crystal & symmetry & system & functional & remark & result \\
\hline
tetragonal FeNi$_5$Ga$_2$ & No. 139 & (100) face, 5.5 Å film & DFT (PBEsol) & - & total magnetic moment per atom 0.6 μB per atom \\
Au13Cu2 & P-1 & - & DFT (PBEsol) & without LO-TO splitting & highest phonon wavenumber at q = 0 (without LO–TO splitting) 154 cm-1 \\
In3Ga3PAs5 & R3 & - & r2SCANh & - & threshold energy for strong absorption (10 per micrometer) 2.420 eV; reflectance (589 nm) 31.91 %; refractive index at 589 nm 3.577; imaginary part of the refractive index at 589 nm 0.254; refractive index at 193 nm 1.658; imaginary part of the refractive index at 193 nm 2.848 \\
rhombohedral Ca$_2$Pd$_3$Au & No. 166 & C$_{\mathrm{i}}$ (q = 0), 24-atom cell & DFT (PBEsol) & - & average DOS within approximately ±0.4 eV of the Fermi level 0.392 states/eV per atom \\
orthorhombic Ta$_2$WMn & No. 51 & - & HSE06 hybrid DFT & - & bulk modulus B$_0$ 254 GPa \\
tetragonal Rb$_2$AgAuH$_6$ & No. 139 & Ge$_{\mathrm{Au}}$, 1 in 4 & r2SCAN meta-GGA & - & cell length a 5.876 angstrom; cell parameter along the c axis 9.087 angstrom; average distance from the dopant site to its 4 nearest neighbors 1.642 angstrom; relative variation of the volume per atom -2.804 % \\
MoRhPt & I4mm & (110) surface, 5.8 Å film & HSE06 hybrid DFT & - & calculated electronic band gap 0.0 eV \\
orthorhombic Ba$_2$SnPbRh$_2$Ge$_4$ & No. 38 & - & HSE06 hybrid DFT & - & average DOS within approximately ±0.4 eV of the Fermi level 0.336 states/eV per atom; maximum zone-centre phonon frequency ω$_{max}$ of the modelled cell 211.4 cm-1; energy of mixing ΔE$_{mix}$ (reference states: BaSnRhGe$_2$ and BaPbRhGe$_2$, both in space group I4mm) -0.786 meV atom⁻¹ \\
orthorhombic Pd$_3$Au$_4$ & No. 71 & Vac$_{\mathrm{Pd}}$ (q = 0) (next to 9 Au and 3 Pd), 35-atom cell, Au-rich & r2SCAN+SOC & doubtful: it includes the strain energy of another functional's geometry & formation energy 0.7 eV \\
Si5C7 & Pm & As substituting for Si (site 5 of 5), 1 in 20 & r2SCAN meta-GGA & - & substitution energy E$_{sub}$ 2.4 eV \\
triclinic AuCoF$_6$ & No. 2 & 2D form, 1 layer & HSE06 hybrid DFT & - & largest local magnetic moment (spin contribution) 3.147 μ_B \\
Cr6GaGe & Pm-3 & - & DFT (PBEsol) & - & atomic volume 12 Å³ per atom \\